Calculated properties

orthorhombic ZnNi2Ce2 in Immm, no. 71 / r2SCAN+rVV10 / largest site-resolved magnetic moment: 0.56 μB / spontaneous magnetization: 0.00 T / magnitude of the spin polarization at the Fermi level: 0.00 % / ferromagnetic stabilization energy relative to the lowest competing magnetic order: -8 meV per magnetic atom
orthorhombic RhLa5Sb2 in Pnma, no. 62 / r2SCAN+rVV10 (remark: the magnetic order is undecided) / largest site-resolved magnetic moment: 0.03 μB / spontaneous magnetization: 0.01 T / magnitude of the spin polarization at the Fermi level: 1 %
EuMn7O12 in Im-3 / DFT-r2SCAN (remark: the magnetic order is undecided) / largest site-resolved magnetic moment: 6.44 μB / spontaneous magnetization: 1.19 T / magnitude of the spin polarization at the Fermi level: 63 % / ferromagnetic stabilization energy relative to the lowest competing magnetic order: -5 meV per magnetic atom
CoZn4 in I4/m / r2SCAN+rVV10 / largest site-resolved magnetic moment: 1.26 μB / spontaneous magnetization: 0.18 T / magnitude of the spin polarization at the Fermi level: 76 % / ferromagnetic stabilization energy relative to the lowest competing magnetic order: 57 meV per magnetic atom
monoclinic IrMgO4 in P2/c, no. 13 / DFT-HSE06 / largest site-resolved magnetic moment: 1.00 μB / spontaneous magnetization: 0.00 T / ferromagnetic stabilization energy relative to the lowest competing magnetic order: -69 meV per magnetic atom
monoclinic MnLa3LiO7 in P2_1/m, no. 11 / r2SCAN+U / largest site-resolved magnetic moment: 2.50 μB / spontaneous magnetization: 0.00 T / ferromagnetic stabilization energy relative to the lowest competing magnetic order: -5 meV per magnetic atom
Mg7PdMo16O32 in I-42m / r2SCAN+U / largest site-resolved magnetic moment: 1.76 μB / spontaneous magnetization: 0.00 T
Mn9Co4Ga11 in C2/m / DFT-r2SCAN (remark: the magnetic order is undecided) / largest site-resolved magnetic moment: 3.83 μB / spontaneous magnetization: 0.00 T / magnitude of the spin polarization at the Fermi level: 0.00 % / ferromagnetic stabilization energy relative to the lowest competing magnetic order: -33 meV per magnetic atom
Ca8HgZnFe6Si16O48 in C2 / r2SCAN+U (remark: the magnetic order is undecided) / largest site-resolved magnetic moment: 3.49 μB / spontaneous magnetization: 0.10 T / ferromagnetic stabilization energy relative to the lowest competing magnetic order: -1 meV per magnetic atom
monoclinic Mo15TaCa8O32 in C2, no. 5 / r2SCAN+U / largest site-resolved magnetic moment: 1.75 μB / spontaneous magnetization: 0.02 T / ferromagnetic stabilization energy relative to the lowest competing magnetic order: -134 meV per magnetic atom
monoclinic Ni3CoGe4 in Pm, no. 6 / DFT-r2SCAN (remark: the magnetic order is undecided) / largest site-resolved magnetic moment: 0.33 μB / spontaneous magnetization: 0.00 T / magnitude of the spin polarization at the Fermi level: 0.00 % / ferromagnetic stabilization energy relative to the lowest competing magnetic order: 0.0 meV per magnetic atom
hexagonal MnNbGe in P-62m, no. 189 / DFT-r2SCAN / largest site-resolved magnetic moment: 3.29 μB / spontaneous magnetization: 0.00 T / magnitude of the spin polarization at the Fermi level: 0.00 % / ferromagnetic stabilization energy relative to the lowest competing magnetic order: -37 meV per magnetic atom